Computed values

PBE run on Sr₂TiTaO₆ (No. 123), +3% uniaxial strain along [100] finished: lattice constant c = 7.984 Å, density = 6.311 g/cm³, mean distance to the nearest neighbour = 2.151 Å, shortest distance from Sr to its first shell of neighbours = 2.712 Å, longest distance from Sr to its first shell of neighbours = 2.984 Å, mean transverse strain = -0.594 %